Computed values

When aqueous [CdCl3(OH)]²⁻ (tetrahedral, singlet) is calculated with ωB97M-V/SMD//B3LYP-D4 with no outer waters, the Wiberg bond order from Cd to Cl is 0.20 and the Wiberg bond order from Cd to hydroxide is 0.20.